r2SCAN on r2SCAN+rVV10 geometries gives a surface Ru atom (bonded to 9 Ru, and to N of the adsorbate; 0.1 Å above the adsorbate-free surface's top heavy atom; one of 3 alike) beside intact adsorbed SiH(NMe2)3 on pristine ruthenium (0001) substrate (coverage 0.99 per nm²) (remark: at best metastable, as a reacted form is lower) a Bader effective charge of ruthenium in the ground state of 0.05 e and a Bader charge on core-ionised Ru, counting the hole's positive charge of -0.22 e.